Computed values

r2SCAN+rVV10 run on Bi3SCl7 in P3m1 finished: net spin moment = 0.0 μB per atom